glassy MgSiO3, one Ne atom, at one cell's bottleneck, in a ring of 2 Mg, 3 Si and 5 O atoms, centred 2.03 Å from the nearest atom of the undisturbed glass, closest contact Ne to O 2.31 Å, at the transition state | r2SCAN+rVV10 (remark: a learned potential made the glass; bonds of the glass change) | Bader charge on Ne: -0.06 e | Δr_max of the host atoms: 0.74 Å | strain energy E_strain of the host glass: 0.54 eV
GaAs(110) surface without adsorbates, reaction H2S → SH* + H* (dissociative adsorption), 1.35 nm² slab cell | transition-state theory on ωB97M-V//r2SCAN+rVV10 (remark: r2SCAN+rVV10 missed its lab check on barriers) | log10(rate/s⁻¹) per free site from the gas at 1 Torr, 100 °C: -3.5 | log10(rate/s⁻¹) per free site from the gas at 1 Torr, 200 °C: -2.3 | log10(rate/s⁻¹) per free site from the gas at 1 Torr, 300 °C: -1.5 | log10(rate/s⁻¹) per free site from the gas at 1 Torr, 400 °C: -1.0 | log10 of the rate constant in s⁻¹ from the adsorbed state at 100 °C: -2.1 | log10 of the rate constant in s⁻¹ from the adsorbed state at 200 °C: 1.0
amorphous oxide of In and Zn in the atomic ratio 1:5, O atom (bonded to 1 In and 3 Zn; 3.39 Å from the defect) at interstitial H (charge -1; as H on metal; nearest metals Zn at 1.7 Å, Zn at 1.7 Å, Zn at 2.6 Å, In at 2.6 Å and In at 3.3 Å) | HSE06 on r2SCAN geometries (remark: such values missed their lab check; a learned potential made the glass; usually not the lowest form at this charge) | C_Q (e²qQ/h) of ¹⁷O: -2.01 MHz
reaction Ni(CH2CHCH2)2* → Ni(CH2CHCH2)* + CH2CHCH2* on Ni-terminated δ-Ni2Si(100) (axes b < a < c) precovered with 13.4 Si per nm², simulation cell of 1.05 nm² in the surface plane | harmonic transition-state theory on RPBE//rev-vdW-DF2 (remark: the surface itself rearranges; may be too fast, as any rise to the separated fragments isn't counted) | log10 of the rate constant of the forward reaction in s⁻¹ at 200 °C: 6.4 | log10 of the rate constant of the forward reaction in s⁻¹ at 300 °C: 7.5 | log10 of the rate constant of the forward reaction in s⁻¹ at 400 °C: 8.3 | log10 of the reaction probability per incident gas molecule at 300 °C: 0.0
α-cristobalite SiO2(101) with 4.9 single silanols per nm², reaction Ga-O-H* + AlMe3 → Ga-O-AlMe2* + CH4 (next cycle's ligand exchange; following O-H* + GaMe3 → O-GaMe2* + CH4 and then O-GaMe2* + H2O → O-GaMe(OH)* + CH4 and then O-GaMe(OH)* + H2O → O-Ga(OH)2* + CH4; the grafted Ga is bonded to one O and one OH of the surface), 1.63 nm² cell | r2SCAN+rVV10 (remark: not checked against measurements; the starting surface has a lower form) | reactant adsorption energy (negative if bound): -1.50 eV | ΔE from infinitely separated reactants to infinitely separated products: -2.12 eV | reaction energy from separated reactants to separated products at the most favorable site found: -2.31 eV | energy of the adsorbed products relative to the separated reactants, prior to desorption: -2.21 eV | energy cost of releasing the product molecule from the surface into the gas phase: 0.10 eV
amorphous Ga-Zn oxide (Ga:Zn = 1:1), O atom (of a hydroxyl; neighbours Ga at 1.88 Å (which has 5 O), Zn at 2.02 Å (4 O); H at 0.994 Å; 0.99 Å from the defect) at interstitial H (charge +1; as a hydroxyl; nearest metals Zn at 2.2 Å, Ga at 2.3 Å, Zn at 2.4 Å, Zn at 2.6 Å and Ga at 2.6 Å), 1 eV broadening, energy scale calibrated to ZnO's measured peak | r2SCAN with half a core hole (remark: such values missed their lab check; a learned potential made the glass) | O K-edge absorption threshold (taken at a cross-section of 0.25 Mb): 534.12 eV | E_centroid (O K-edge XAS, 528–548 eV): 540.27 eV | E_peak of the O K-edge absorption (single peak): 539.4 eV
a 2-atom Mn cluster on Ti(0001), lowest flat-lying form | DFT (PBEsol) (remark: includes a change of the slab's own moment; the program warned about an electronic state; the slab's magnetism may be an artefact; its magnetic state differs between methods) | r_min(Mn-Mn) within the cluster: 2.46 Å | distance to the nearest surface Ti atom: 2.21 Å | cluster-projected net spin moment, Hirshfeld scheme: 4.0 μB | metal–support adhesion energy of the whole cluster, with the free cluster held in its adsorbed shape (positive if bound): 6.56 eV
adsorbed Mo(CO)6 on Mo(321) with preadsorbed CO at 6.6 per nm², simulation cell of 1.67 nm² in the surface plane | optB88-vdW//rev-vdW-DF2 (remark: the same calculation in rev-vdW-DF2 missed its lab check on clean surfaces; an adsorbed state may be short-lived) | adsorption energy (negative values indicate binding): -3.22 eV | ΔE_ads relative to the clean surface (positive = weaker adsorption): 1.72 eV
bare CoSi2(111), ending in a Si-Co-Si trilayer, ordered monolayer of the amine C8H19N (R-NH2 → RNH2*, R = octyl), molecules packed at 4.1 per nm², 2 to a cell | optB88-vdW on rev-vdW-DF2 geometries (remark: this kind of calculation missed its lab check; such changes were mostly too negative; noisy by about 0.05 eV; not every molecule is bonded to the surface) | change in work function after coating (Δφ): -2.41 eV
Al-doped antipolar orthorhombic Pbca Hf0.25Zr0.75O2 with 12.5% Al on the cation sites and 3.12% charge-compensating O vacancies on the O sites, fully relaxed Zr21Hf7Al4O62 supercell, one special quasi-random structure | HSE06 on r2SCAN+rVV10 geometries (remark: not checked against measurements; a more distorted form of the stress-free polar phase is lower) | HOMO energy relative to the polar Pca2_1 phase, anion-aligned: 0.05 eV | conduction band minimum relative to that of the polar Pca21 phase (aligned at the anions): 0.01 eV
4H-SiC (P63mc), Sc on Si's site next to interstitial F, 4H polytype, charge +1, Cs symmetry | r2SCAN meta-GGA | F-C bond distance at the defect site: 1.462 Å | net μ_spin: 1 μB
Ta4N3 (I4/mmm), H migration by the interstitial mechanism, no tunneling, in the fastest direction, within the (001) plane | RPBE + harmonic transition-state theory on rescaled r2SCAN geometries and vibrations (remark: not checked against measurements) | log₁₀[D(100 °C)/(m² s⁻¹)]: -44.2 | log₁₀[D(400 °C)/(m² s⁻¹)]: -26.9 | log₁₀[D(800 °C)/(m² s⁻¹)]: -18.9 | diffusion activation energy Q (from the slope of the Arrhenius plot at 400 °C): 2.86 eV | log₁₀ of the diffusivity prefactor in m²/s at 400 °C: -5.5
substitutional Nb_Hf in the TiN(001)-electrode/a-HfO2/TiN(001)-electrode stack, interface 1, 2.1 Å from the electrode's outermost plane, site bonded to 1 N and 5 O, 8.6×10¹³ /cm² | LAK (remark: one site in one model; not checked against measurements) | formation energy at the electrode's Fermi level (against bcc Nb and hcp Hf): 2.35 eV
Ti2CN (I41/amd), Zr migration by the vacancy mechanism, an ordered alloy, on Ti's site, paired with a vacancy of Ti | PBEsol on r2SCAN geometries (remark: the same calculation in r2SCAN missed its lab check) | activation energy of diffusion at a fixed vacancy concentration: 4.65 eV
unfunctionalized AlN(10-10), ordered monolayer of the amine C18H39N (R-NH2 → RNH2*, R = octadecyl), molecules packed at 4.32 per nm², 2 to a cell | rev-vdW-DF2 (remark: this kind of calculation missed its lab check; such tilts were far too large; protons moved, so the layer isn't quite the equation's product) | average angle between the molecular tails and the surface normal: 43 deg
amorphous In-Ga-Zn oxide (In:Ga:Zn = 2:3:1), O atom (neighbours In at 2.04 Å (which has 5 O), In at 2.10 Å (6 O), In at 2.34 Å (4 O); 1.99 Å from the defect) at an O vacancy holding one H (charge -1; as H on metal; the missing O was bonded to 3 In and 1 Ga; nearest metals Ga at 2.0 Å, In at 2.3 Å, In at 2.3 Å, In at 2.4 Å and Ga at 2.8 Å) | LAK on r2SCAN geometries (remark: such values missed their lab check; a learned potential made the glass; it may ionize in a larger cell; metals trap two of the electrons, and in HSE06 such forms are almost never as stable as charge +1; includes a lasting rearrangement of the glass) | C_Q (e²qQ/h) of ¹⁷O: -4.24 MHz | quadrupolar asymmetry: 0.41
diffusion of the pair of substitutional Ag and a vacancy on Al sites along the Σ3 (112)[1-10] symmetric tilt grain boundary in L12 Al3Sc | RPBE (remark: not checked against measurements) | ΔE_seg (reference: same defect in bulk Al3Sc, negative = segregation favored): -0.15 eV
pristine Ta(110), surface Ta atom (bonded to 10 Ta, and to O and C of the adsorbate; 0.1 Å above the adsorbate-free surface's top heavy atom; one of 5 alike) beside the adsorbed product of the step Mo(CO)6 → Mo(CO)5* + CO*, coverage 0.81 × 10¹⁴ cm⁻² | PBEsol ΔSCF on r2SCAN+rVV10 geometries (remark: its lab check passed, but had no case like this; the product may have lower forms) | Ta 4f7/2 core-level binding energy relative to E_F (calibrated against one experimental peak): 22.24 eV | Ta 4f7/2 BE shift from the substrate signal: 0.68 eV
amorphous oxide of In and Ga in the atomic ratio 1:2, Ga atom (bonded to 4 O; 2.90 Å from the defect) at an O vacancy (charge +2; the missing O was bonded to 1 In and 2 Ga; nearest metals Ga at 2.0 Å, Ga at 2.3 Å, In at 2.5 Å, Ga at 2.9 Å and Ga at 3.1 Å) | HSE06 on r2SCAN geometries (remark: such values missed their lab check; a learned potential made the glass) | quadrupole interaction constant C_Q of the ⁷¹Ga nucleus: 14.8 MHz
gas-phase formation of ZrH4 and AlH2Cl from ZrH3Cl and AlH3 via ligand exchange | ωB97X-D3(BJ) | Zr-H distance (new bond, first product): 1.85 Å | Mayer bond order (MBO) of the newly formed Zr–H bond in the first product: 0.96 | first product's Hirshfeld charge on zirconium: 0.73 e | d(Al–Cl) of the new bond in the second product: 2.10 Å | Mayer bond order between the newly bonded Al and Cl atoms in the second product: 1.18 | Al Hirshfeld charge (product 2): 0.52 e
α-Al2O3 (R-3c), point defect Re_Al, spin-polarized, total moment 2 μB at charge state +2 and 3 μB at charge state +1 | HSE06 + one-dimensional multiphonon theory (remark: depends on where the coupling is taken; such values missed their lab check badly, and real capture can be far faster) | hole trapping cross-section at 300 K, direct multiphonon mechanism, trap charge +1 before capture: 2.1e-20 cm² | hole trapping cross-section at 150 K, direct multiphonon mechanism, trap charge +1 before capture: 2.4e-21 cm² | hole trapping cross-section at 450 K, direct multiphonon mechanism, trap charge +1 before capture: 6.9e-20 cm² | direct multiphonon rate coefficient for hole capture at T = 300 K into the defect with initial charge q = +1: 1.7e-13 cm³/s | E_a of the hole-capture cross-section σ_p(T) around 300 K (initial charge state q = +1): 0.08 eV
HBr attack on a Cd(OH)(H2O)2-SeH cluster representing CdSe with Cd–Se bond rupture in aqueous medium, with 3 extra waters treated explicitly, 1 mol L⁻¹ preassembled etchant, metal first coordinates the incoming group | r2SCAN-D4/SMD//B3LYP-D4 (remark: this method missed its lab check; includes the metal's uptake of water; the metal may hold too few waters) | Gibbs free energy of association of the separated reactants into the reactant complex at 25 °C: -69.9 kJ/mol | Gibbs energy of activation Δ‡G for TS1 measured from the isolated reactants (formation of the Cd-Br bond, 25 °C): -61.5 kJ/mol | intermediate free energy referenced to the free reactants (bond not yet broken, entering group other than water bonded to the metal, 25 °C): -88.9 kJ/mol | Gibbs free energy of TS2 (Cd–Se bond cleavage) relative to the separated reactants at 25 °C: -38.4 kJ/mol | free energy of the product complex with respect to the isolated reactants at 25 °C: -44.4 kJ/mol
clean (-111) facet of monoclinic HfO2, reaction ZrCp(NMe2)3 → Zr(C5H5)(NMe2)2* + NMe2* (dissociative adsorption), 1.31 nm² slab cell | r2SCAN+rVV10 | ZPE correction to the transition state energy, referenced to the separated reactants: 0.01 eV | ZPE correction to the reaction energy, separated reactants → product: 0.01 eV
B diffusion in bulk hcp Ru | DFT (PBEsol) (remark: the same calculation in r2SCAN missed its lab check) | excess energy of B on a substitutional site over the most favorable B configuration there: 1.00 eV | energy difference between interstitial B and the most stable state of B there: 0.00 eV
single Cs atom on S-deficient freestanding monolayer 1T-ZrS2, with a closest pair of S atoms removed from the top and bottom surfaces, at its landing site | r2SCAN+rVV10 | Bader charge of Cs: 0.88 e | site-projected moment of Cs (Hirshfeld scheme): 0.04 μB | spin moment of the whole cell (N↑ − N↓): 1 μB | minimum Cs–S distance: 3.65 Å | minimum Cs–Zr distance: 4.18 Å
clean (100)-oriented TiN surface, surface Ti atom (bonded to 5 N, and to C of the adsorbate; 0.1 Å below the adsorbate-free surface's top heavy atom; one of 2 alike) beside intact adsorbed CF, coverage 0.86 × 10¹⁴ cm⁻² | r2SCAN on r2SCAN+rVV10 geometries (remark: at best metastable, as a reacted form is lower) | Bader charge on Ti in the ground state: 1.82 e | Q_Bader of Ti (final state, incl. core-hole charge): 1.46 e
gaseous ZnCl(hfac), name: chloro(hexafluoroacetylacetonato)zinc | G0W0@ωB97X-D3(BJ)//ωB97X-D3(BJ) (remark: not checked against measurements) | vertical ionization energy from occupied level 2 (counted from the HOMO, degenerate levels as one): 11.4 eV | vertical ionization energy from occupied level 3 (counted from the HOMO, degenerate levels as one): 11.6 eV | vertical ionization energy from occupied level 4 (counted from the HOMO, degenerate levels as one): 11.9 eV | vertical ionization energy from occupied level 5 (counted from the HOMO, degenerate levels as one): 12.8 eV | vertical ionization energy from occupied level 6 (counted from the HOMO, degenerate levels as one): 13.3 eV | vertical ionization energy from occupied level 7 (counted from the HOMO, degenerate levels as one): 14.7 eV
ferroelectric o-phase (Pca21) Hf0.5Zr0.5O2 (001) layer between two grounded Ta-terminated TaN (111) contacts, t_FE = 10 cation layers, ordered cations, B1-TaN strained to the FE lattice, abrupt monodomain model, P vs. cubic fluorite | PBEsol with a finer k-mesh on r2SCAN+rVV10 geometries (remark: the same calculation in HSE06 missed its lab check; an electrode reconstructed) | Schottky barrier for electrons Φ_Bn (P away from the contact): 0.84 eV | n-type SBH (polarization into the interface): 1.56 eV | p-type SBH (polarization away from the interface): 3.21 eV | p-type SBH (polarization into the interface): 2.48 eV
a free-standing (010) film of 6 cation layers cut from polar orthorhombic (Pca21) ZrO2, polar axis c, 2×1 cell, bare, doped with 2 Al for Zr and 1 O vacancy per 54 Å² cell, dopants in the outermost cation layer | r2SCAN+rVV10 (remark: not checked against measurements) | E_sol(Al) w.r.t. α-Al₂O₃ and monoclinic ZrO2: 0.227 eV per Al | vacuum-level step change ΔΔE_vac (doped minus undoped, dopant side minus opposite side): -0.56 eV
pristine Cu(111), C atom (bonded to 3 H and C; one of 3 alike) of intact adsorbed tBuOH, coverage 1.14 × 10¹⁴ cm⁻² | PBEsol ΔSCF on r2SCAN+rVV10 geometries (remark: not checked against measurements; the hole is probably overscreened in this small cell) | core-level C 1s binding-energy shift (relative to C bonded to 3 H and C in gaseous tBuOH, after adding the adsorbate-free surface's work function): -0.80 eV
HCl attack on a Ga(OH)2(H2O)-AsH2 cluster representing GaAs with Ga–As bond rupture in aqueous medium, with 3 extra waters treated explicitly, 1 mol L⁻¹ preassembled etchant, metal first coordinates the incoming group | r2SCAN-D4/SMD//B3LYP-D4 (remark: this method missed its lab check; in ωB97M-V/SMD it lies below a neighboring minimum, so is no barrier from that side; includes the metal's uptake of water; the metal may hold too few waters) | Gibbs free energy of TS3 (Ga-As bond cleavage) relative to the separated reactants at 25 °C: -17.7 kJ/mol
a shorted capacitor of polar (Pca21) Hf0.5Zr0.5O2 (001) between W(110) electrodes, 8 cation planes thick, ordered alloy, bcc W strained to fit the film, single domain, polarization counted from cubic fluorite, with Ge in place of all the outermost cations at its top interface, polarized toward the top interface | RPBE on r2SCAN+rVV10 geometries (remark: not checked against measurements; an interface reacted) | change in the top electron barrier on going from the stoichiometric to the off-stoichiometric interface: -0.60 eV